First-principles data

A silicon–tungsten defect pair ($\mathrm{Si_{Hf}}$–$\mathrm{W_{Hf}}$) in baddeleyite-type HfO$_2$ (charge +2, C1 symmetry) was studied in HSE06 at r2SCAN's lattice, where its average distance between the defect Si atom and 3 neighboring O atoms equals 1.658 Å.